We ran r²SCAN on CePt₂B [P6₂22, #180] and found that its interband ε2 averaged over 800–2500 nm is 35.
Experimentally, CuGa5S8 (amorphous) has a band gap of 2.0 eV (film, spray-pyrolysed). We ran HSE on CuGa₅S₈ [C2, #5] and found that its calculated electronic band gap is 2.09 eV.
We ran r²SCAN on LiTaO₃ [R3m, #160] and found that its VB1–VB2 splitting is 0.19 eV.
We ran r²SCAN on Pd₂TiSi [Cmcm, #63] and found that its magnitude of the Ti quadrupole coupling constant is 14.3 MHz, its highest NQR transition frequency for Ti is 3.07 MHz, its electric field gradient (EFG) Vzz at silicon nuclei is -0.19 ×10²¹ V/m² and its (Vxx − Vyy)/Vzz at the Si site is 0.43.
We ran r2SCAN+U+rVV10 shifted to the HSE06 gap on HgMoCl₆ [P1̄, #2] and found that its refractive index at 589 nm in a direction 26° from the b axis is 2.10, its refractive index at 589 nm at 41° to the c axis is 2.45 and its index of refraction at 34° to the a-axis for a wavelength of 589 nm is 2.61.
We ran r2SCAN+U on CaMn₄O₈ [P1̄, #2] and found that its heat of formation is -2.16 eV atom⁻¹.
When Ti₄PtBi₂ [I4/mcm, #140] is calculated with r²SCAN, the Bi 6p electron count per atom (filled states) is 3.8 and the EF-referenced center of mass of the occupied Bi 6p partial DOS is -3.08 eV.
When Na₂Cu₃Ge₄O₁₂ [P1̄, #2] is calculated with r2SCAN+U, the magnetic moment is 0.05 μB/atom.
We ran r2SCAN+rVV10 on Sr2CeNpP4 [P2/m] and found that its electron band mass is 22.00 m_0.
We ran r²SCAN on Ca₃Mg₇Zn₂ [R3̄m, #166] and found that its Zn 3d electron count per atom (filled states) is 10 and its EF-referenced center of mass of the occupied Zn 3d partial DOS is -7.44 eV.
We ran r²SCAN on Cs₂B₆H₆ [Fm3̄m, #225] and found that its single-crystal elastic constant C11 is 19.7 GPa, its single-crystal elastic constant C12 is 10.9 GPa and its single-crystal elastic constant C44 is 5.6 GPa.
We ran r2SCAN+rVV10 on C₁₈H₂₈N₄O₂S₂Si [P1̄, #2] and found that its effective electron mass at 14° to the a* axis is 4.5 m_0, its electron effective mass m* along a direction tilted 19° from the reciprocal axis b* is 12 m_0 and its electron effective mass in a direction tilted 11 degrees from the c axis is 25 m_0.
We ran r²SCAN on SrLaMg₂Ru [P4/mmm, #123] and found that its La 5d electron count per atom (filled states) is 2.8, its EF-referenced center of mass of the occupied La 5d partial DOS is -1.83 eV, its La 4f electron count per atom (filled states) is 0.3, its EF-referenced center of mass of the occupied La 4f partial DOS is -1.44 eV, its Ru 4d electron count per atom (filled states) is 7.8 and its EF-referenced center of mass of the occupied Ru 4d partial DOS is -2.08 eV.
When Fr₂NpO₃ [Cmc2₁, #36] is calculated with r2SCAN+rVV10, the effective mass of holes in the c direction is 2.1 m_0.
We ran r²SCAN on PbS2 [I4/mcm] and found that its elastic shear modulus is 24.6 GPa, its modulus of elasticity in tension is 64.5 GPa, its Poisson ratio is 0.31, its volumetric mass density is 6.30 g/cc, its bulk modulus (K) is 57.3 GPa and its universal anisotropy factor AU is 1.0.
When Hf₃Ir₂Si₃ [Cmcm, #63] is calculated with r²SCAN, the distance between nearest silicon atoms is 2.36 angstrom, the distance between the nearest iridium and silicon atoms is 2.38 angstrom and the distance between the nearest hafnium and silicon atoms is 2.70 angstrom.
We ran r²SCAN on CaCo₂SiB [I4mm, #107] and found that its incompressibility is 87 GPa.
When CoI₂·2H₂O [P1̄, #2] is calculated with r2SCAN+U+rVV10, the absolute value of the spin moment μS at the Co site (SOC included) is 2.53 μ_B.
We ran r2SCAN+U on MgV5O12 [P1] and found that its V 3d electron count per atom (filled states) is 2.9, its band center ε_3d − E_VBM of occupied V states is -4.28 eV, its O 2p electron count per atom (filled states) is 4.8 and its band center ε_2p − E_VBM of occupied O states is -4.10 eV.
We ran r2SCAN+rVV10 shifted to the HSE06 gap on Rb₃HBrCl [P2₁/m, #11] and found that its RI (long-wavelength limit) is 1.58, its clamped-ion dielectric permittivity ε(∞) is 2.50, its index of refraction at 589 nm is 1.61, its static electronic birefringence is 0.009, its Δn(589 nm) is 0.010 and its Abbe number Vd is 31.
When Ca₂LaNi₆Zn₉ [P6/mmm, #191] is calculated with r²SCAN, the heat of formation is -0.34 eV atom⁻¹.
We ran r²SCAN on Co₅Ni [Cmmm, #65] and found that its magnetization is 1.80 T and its spin polarisation P(EF) is -69 %.
When La4Ru2In [P1] is calculated with r²SCAN, the heat of formation is -0.36 eV atom⁻¹.
When Cu₂GeSe₄ [I4̄2m, #121] is calculated with r²SCAN, the reflectance at a wavelength of 450 nm is 17 %, the reflectance at a wavelength of 550 nm is 18 %, the reflectance at a wavelength of 633 nm is 10 % and the reflectance at a wavelength of 650 nm is 8 %.
When Rb₂Po [Fm3̄m, #225] is calculated with r2SCAN with spin–orbit coupling, the valence-band spin splitting Δv is 0.00 meV, the valence-band spin-splitting coefficient α is 0.00 eV Å, the spin splitting of the conduction band is 0.00 meV and the conduction band spin splitting parameter αc is 0.00 eV Å.
We ran r²SCAN on Ca₂GaIrO₆ [C2/m, #12] and found that its average volume per atom is 11.3 A^3/atom.
When AgSCN [C2/c] is calculated with r²SCAN, the mean Bader basin volume V_Bader of Ag is 20.5 Å^3, the mean Bader basin volume V_Bader of C is 10.1 Å^3, the mean Bader basin volume V_Bader of N is 17.9 Å^3 and the mean Bader basin volume V_Bader of S is 22.9 Å^3.
We ran r²SCAN on Zr₃Ru₅Si₂ [P4/mbm, #127] and found that its heat of formation is -0.80 eV atom⁻¹.
We ran r²SCAN on Y2Pt4ZnGe3 [P-4m2] and found that its ρ × λ (worst axis) is 28.9 ×10⁻¹⁶ Ω m².
When TiVC [I4̄2d, #122] is calculated with r²SCAN, the volumetric mass density is 5.11 g/cc.
When Cs₃NaMo₂S₈ [P3̄m1, #164] is calculated with r2SCAN+rVV10, the density of states effective mass for electrons is 4.3 m_0, the conduction band effective density of states Nc at room temperature is 2.2e+20 per cm³, the spacing of the two lowest CBs is 0.07 eV, the effective mass of a hole (m*h) is 1.9 m_0, the mh* (DOS) is 4.7 m_0 and the hole effective density of states (Nv) at room temperature is 2.6e+20 per cm³.
When TbHoCl₃ [C2/m, #12] is calculated with r2SCAN+rVV10, the VB1–VB2 splitting is 0.20 eV.